[r2SCAN with HSE06 band edges] InGaN2 (Pmc21), substitutional Fe on the Ga site, in equilibrium with the phases into which the crystal would decompose: formation energy ΔEf with the Fermi level at the center of the bandgap = 0.39 eV
[r2SCAN with HSE06 band edges] GaAlO3 (R32), substitutional Cl on the O site, site 9d at 0.32 0 0, in the growth that favours it most (remark: further charges may be stable): formation energy ΔEf with the Fermi level at the center of the bandgap = 2.80 eV
[r2SCAN+U] K6Co2O7 (P21/c), (10-2) surface, ending in O over K, from the bulk band edges: ionization potential = 3.80 eV
[r2SCAN+rVV10 with HSE06 band edges] RbSn2Br5 (I4/mcm), vacancy on the Sn sublattice (remark: further charges may be stable): ε(0/-1) − Ev = 0.87 eV, Ec − ε(0/-1) = 2.16 eV, ε(-1/-2) − Ev = 1.01 eV, Ec − ε(-1/-2) = 2.02 eV
[r2SCAN+rVV10] In2VTe4(0001) (P-3m1), top layer Te, then In, from the bulk band edges: ionization potential = 4.50 eV
[DFT-r2SCAN] wurtzite-derived Mg2SbN3 (Cmc21), (100) surface, ending in Mg over N: γ_surf = 1.41 J/m²
[DFT-HSE06] CaF2 (Fm-3m), vacancy of Ca next to interstitial H: ε(0/-1) − Ev = 1.50 eV, Ec − ε(0/-1) = 7.95 eV
[r2SCAN+rVV10] BiScS3 (P21/m), (10-2) surface, ending in S (out of ScS) over BiS, Sc (out of ScS) and S: γ_surf = 0.49 J/m²
[DFT-r2SCAN] InCr2Se4(311) (Fd-3m), top layer Cr (out of 3 Cr), then 2 Se and, on the other side, top layer Se, then Se, In, 2 Cr (out of 3 Cr) and In: average surface energy = 0.47 J/m², average of the principal surface stresses (mean of both faces, tension positive) = 1.2 N/m
[DFT-r2SCAN] Ni3Pt4(11-20) (R3), top layer Ni, then Pt and Pt: work function = 4.83 eV
[r2SCAN+U] K3Co2F7(100) (C2), top layer F, then K: outward displacement of the outermost F atoms relative to the slab centre = -0.01 angstrom
[DFT-HSE06] Ba3As4 (Fdd2), (101) surface, ending in 2 As over 3 Ba, from the bulk band edges: electron affinity (EA) = 2.90 eV
[r2SCAN with HSE06 band edges] Li3DySb2 (P-3m1), interstitial Sb, in the growth that favours it most (remark: further charges may be stable): formation energy at the VBM for charge state 0 = 3.47 eV, formation energy at the VBM for charge state -1 = 3.48 eV
[r2SCAN+rVV10] Ni3MnTe8 (C2/m): layer thickness z_max − z_min from atomic coordinates = 2.88 angstrom, bulk layer spacing d = 5.43 angstrom, minimum interatomic separation between neighbouring layers = 3.47 angstrom
[r2SCAN+rVV10] AgAl5Se8(101) (P-42m), top layer Se, then Se and 2 Al: γ_surf = 0.68 J/m²
[DFT-r2SCAN] manganese metal (P4132), neutral single vacancy, site 8c at 0.06 0.06 0.06, Mn-rich: E_form = 1.78 eV
[DFT-r2SCAN] AgMg2InS4(101) (I-42m), top layer half a plane of Ag, then S: filled surface-state level above Ev = 0.35 eV, directionally averaged tensile surface stress = -0.2 N/m
[r2SCAN+rVV10 with HSE06 band edges] 1T-zirconium(IV) selenide (P-3m1), substitutional Nb on the Zr site: ε(+1/0) − Ev = 0.50 eV, Ec − ε(+1/0) = 0.46 eV, ε(0/-1) − Ev = 0.77 eV, Ec − ε(0/-1) = 0.19 eV
[DFT-r2SCAN] Mg2Ir5AlB2(110) (P4/mbm), top layer half a plane of Al, then MgIr2: outward displacement of the outermost Al atoms relative to the slab centre = -0.22 angstrom
[DFT-r2SCAN] BaZnO2 (P3121), neutral O vacancy, O-rich: E_form = 4.67 eV
[DFT-r2SCAN] Cs2TcF6(01-11) (P-3m1), top layer 2 F, then F: γ_surf = 0.18 J/m²
[DFT-HSE06] m-hafnium dioxide, substitutional F on the O site paired with substitutional Nb on the Hf site (remark: some electrons of F_O–Nb_Hf(-3) may be the host's own): total magnetic moment in charge state -3 = 1 Bohr magnetons
[DFT-r2SCAN] PrMn2Si2(101) (I4/mmm), top layer half a plane of Pr, then Mn: work function = 3.03 eV
[DFT-HSE06] Cd2Sn2SbP3 (C2), (001) surface, ending in half a plane of Sb over Cd, from the bulk band edges: electron affinity (EA) = 3.91 eV
[r2SCAN with HSE06 band edges] MgTa2O6 (Pbcn), N on O's site, site 8d at 0.24 0.37 0.42: zero-phonon energy for electron capture at a centre of charge 0 = 3.48 eV, relaxation energy for electron capture in charge state 0 = 1.23 eV, mean phonon energy ħω for electron capture at q = 0 = 56 meV, Huang–Rhys factor S (lower bound, electron capture, q = 0) = 21.8, classical barrier for electron capture by multiphonon emission at a center of charge 0 = 1.03 eV, PL band maximum ħω_max for radiative capture of a CBM electron in charge state 0 = 2.25 eV
[r2SCAN+rVV10 with HSE06 band edges] Mg3Sb2 (P-3m1), Te on Sb's site, in the growth that favours it most: formation energy at the VBM for charge state +1 = -0.16 eV, formation energy at the VBM for charge state 0 = 0.46 eV
[r2SCAN with HSE06 band edges] AgZn2InS4 (I-42m), Zn-on-Ag antisite, in the growth that favours it most: formation energy at the VBM for charge state +1 = -1.06 eV, formation energy at the VBM for charge state 0 = 1.08 eV
[DD-RSH-CAM] Sr2ZnPdO5 (Cmc21), vacancy on the Zn sublattice: ε(+2/+1) − Ev = 0.75 eV, Ec − ε(+2/+1) = 2.19 eV, ε(+1/0) − Ev = 1.12 eV, Ec − ε(+1/0) = 1.82 eV, ε(0/-1) − Ev = 1.59 eV, Ec − ε(0/-1) = 1.36 eV
[r2SCAN+rVV10] inverse perovskite Sr3SnO(100), top layer Sr2O, then SrSn: work function = 2.95 eV
[DFT-HSE06] Ag2HgSiSe2S2 (Fmm2), vacancy on the S sublattice (remark: further charges may be stable): ε(+2/0) − Ev = 0.54 eV, Ec − ε(+2/0) = 0.52 eV
[DFT-HSE06] BaAg2GeSeS3(1-11) (P1), top layer SeS, then BaAg2Ge, from the bulk band edges: ionization potential = 5.12 eV
[r2SCAN+rVV10] C9H9ClCuN5(011) (P-1), top layer H, then half a plane of H and C, from the bulk band edges: ionization potential = 5.62 eV